With HLE16, we obtain for distrontium germanide (Fm3̄m, No. 225) a birefringence (extraordinary less ordinary index) of 0.000.
With GGA-PBEsol, we obtain for zinc metasilicate (R32, No. 155) a birefringence (extraordinary less ordinary index) of -0.054.
Calculations on Sr2Pb (Fm-3m) with HLE16 yield a birefringence (extraordinary less ordinary index) of 0.000.
With GGA-PBEsol, we obtain for CsAg3Br4 (Pm-3m) a birefringence (extraordinary less ordinary index) of 0.000.
Calculations on BeGa₂N₄Si (I4̄2m, No. 121) with GGA-PBEsol yield a birefringence (extraordinary less ordinary index) of 0.023.
Calculations on BiF₆Sc (R3̄, No. 148) with r²SCAN yield a birefringence (extraordinary less ordinary index) of 0.000.
With GGA-PBEsol, we obtain for Mg₂S₄Si (Fd3̄m, No. 227) a birefringence (extraordinary less ordinary index) of 0.000.
Calculations on cubic calcium metagermanate perovskite with AM05 yield a birefringence (extraordinary less ordinary index) of 0.000.
With GGA-PBEsol, we obtain for O₆SnTeZn (P312, No. 149) (remark: doubtful: two programs disagree under PBEsol) a birefringence (extraordinary less ordinary index) of -0.147.
Calculations on AlAsCaO (P6₃mc, No. 186) with r²SCAN (remark: doubtful: two programs disagree under PBEsol) yield a birefringence (extraordinary less ordinary index) of -0.378.
Calculations on BaCaW2O8 (I-4) with GGA-PBEsol yield a birefringence (extraordinary less ordinary index) of 0.009.
Calculations on magnesium orthogermanate (P3̄m1, No. 164) with GGA-PBEsol yield a birefringence (extraordinary less ordinary index) of 0.068.
Calculations on ScAuO2 (P63/mmc) with GGA-PBEsol (remark: doubtful: two programs disagree under PBEsol) yield a birefringence (extraordinary less ordinary index) of -0.320.
Calculations on AlAs₂GaO₈ (I4̄m2, No. 119) with GGA-PBEsol (remark: doubtful: two programs disagree under PBEsol) yield a birefringence (extraordinary less ordinary index) of 0.196.
Calculations on AsBaNa (F4̄3m, No. 216) with GGA-PBEsol yield a birefringence (extraordinary less ordinary index) of 0.000.
With GGA-PBEsol, we obtain for Ge₂LaO₈Ta (I4̄m2, No. 119) a birefringence (extraordinary less ordinary index) of 0.127.
With DFT-LDA, we obtain for c-trihafnium tetranitride a birefringence (extraordinary less ordinary index) of 0.000.
Calculations on Cu6AsN (Fm-3m) with r²SCAN yield a birefringence (extraordinary less ordinary index) of 0.000.
Calculations on BiCaO₃ (R3, No. 146) (at 10 GPa) with r2SCAN+D3(BJ)-ATM (remark: doubtful) yield a birefringence (extraordinary less ordinary index) of -0.017.
Calculations on Al2ScGaN4 (R3m) with GGA-PBEsol yield a birefringence (extraordinary less ordinary index) of -0.064.
With GGA-PBEsol, we obtain for ScAlO3 (R3c) a birefringence (extraordinary less ordinary index) of -0.065.
Calculations on CaSnO3 (R-3) with GGA-PBEsol (remark: doubtful: two programs disagree under PBEsol) yield a birefringence (extraordinary less ordinary index) of -0.097.
Calculations on In₃N₄Y (P4̄3m, No. 215) with GGA-PBEsol yield a birefringence (extraordinary less ordinary index) of 0.000.
Calculations on CsK₂Nb₃O₉ (P3m1, No. 156) with GGA-PBEsol yield a birefringence (extraordinary less ordinary index) of -0.130.
With r²SCAN, we obtain for GeLa₂MgO₆ (R3̄, No. 148) (remark: doubtful: two programs disagree under PBEsol) a birefringence (extraordinary less ordinary index) of -0.040.
With r²SCAN, we obtain for Br₆PdTl₂ (Fm3̄m, No. 225) a birefringence (extraordinary less ordinary index) of 0.000.
With GGA-PBEsol, we obtain for Ba₂BrH₃ (P3̄m1, No. 164) (remark: doubtful: two programs disagree under PBEsol) a birefringence (extraordinary less ordinary index) of -0.122.
With GGA-PBEsol, we obtain for LaO₈TaTi₂ (I4̄m2, No. 119) a birefringence (extraordinary less ordinary index) of 0.209.
With GGA-PBEsol, we obtain for MgS₅Zn₄ (R3m, No. 160) a birefringence (extraordinary less ordinary index) of -0.028.
With SG4, we obtain for rock-salt lead monotelluride (Fm3̄m, No. 225) a birefringence (extraordinary less ordinary index) of 0.000.
Calculations on Ba₂I₂MgS₂ (I4/mmm, No. 139) with GGA-PBEsol yield a birefringence (extraordinary less ordinary index) of 0.028.
Calculations on BeMgS₆Zn₄ (P3m1, No. 156) with GGA-PBEsol yield a birefringence (extraordinary less ordinary index) of -0.009.